Calculations on CsLiCl2 (P4/nmm) with r²SCAN+rVV10 shifted to the HSE06 gap yield a direct absorption edge (α = 1 μm⁻¹) of 6.89 eV, a calculated offset of the absorption onset above the band gap of 0.25 eV, a direct absorption edge (α = 10 μm⁻¹) of 7.34 eV, an optical absorption coefficient for vertical transitions at a wavelength of 589 nm of 0.00 per μm and a η_max of an ideal 0.5 μm thick solar cell (direct transitions only) of 0.0 %. With HSE06, we obtain for Th2Np2N7 (Fd-3m) a calculated band-gap energy of 1.49 eV.